Calculated properties

[r2SCAN+rVV10] bare In0.5Ga0.5As(110), Si atom (in Cl5Si2; bonded to 3 Cl and Si) of reacted Si2Cl6 (split into Cl5Si2 (on As) and Cl (on Ga)), coverage 0.69 per nm² (remark: the alloy is an ordered stand-in; other products may be lower): shortest bond length Si-Cl = 2.02 Å, longest bond length Si-Cl = 2.09 Å, bond length Si-Si = 2.37 Å, height above the adsorbate-free surface's top heavy atom = 3.0 Å